We ran GGA-PBEsol on the (100) surface of Ta2VSi2 (P4/mbm) (9.7 Å film) and found that its density of states within about 0.2 eV of the Fermi level is 0.725 states/eV per atom.
We ran WC on the (100) monoclinic Ti$_3$InN surface (C2/m) (13.3 Å thick) and found that its density of states within about 0.2 eV of the Fermi level is 0.863 states/eV per atom.